Calculated properties

rev-vdW-DF2 predicts that Ni5Al3 [Cmmm] has a harmonic enthalpy of formation at 298 K of -0.568 eV/atom.
rev-vdW-DF2 gives γ′-Ni3Al a harmonic enthalpy of formation at 298 K of -0.436 eV/atom.
r2SCAN+rVV10//rev-vdW-DF2 gives hexagonal MoP (remark: not checked against measurements) a harmonic enthalpy of formation at 298 K (from solid Mo and black phosphorus) of -0.724 eV/atom.
RPBE//rev-vdW-DF2 predicts that NiO [R-3m] (remark: not checked against measurements; open d shells are described poorly without a U) has a harmonic enthalpy of formation at 298 K (from solid Ni and O2 gas at 1 bar) of -0.518 eV/atom.
r2SCAN+rVV10//rev-vdW-DF2 gives TiP2 [Pnma] (remark: not checked against measurements) a harmonic enthalpy of formation at 298 K (from solid Ti and black phosphorus) of -0.925 eV/atom.
r2SCAN+rVV10//rev-vdW-DF2 gives Pt2Si [I4/mmm] a harmonic enthalpy of formation at 298 K of -0.751 eV/atom.
optB88-vdW//rev-vdW-DF2 predicts that Sc3P2 [Pnma] (remark: not checked against measurements) has a harmonic enthalpy of formation at 298 K (from solid Sc and black phosphorus) of -1.365 eV/atom.
optB88-vdW//rev-vdW-DF2 gives MnP-type WP [Pnma] (remark: not checked against measurements) a harmonic enthalpy of formation at 298 K (from solid W and black phosphorus) of -0.341 eV/atom.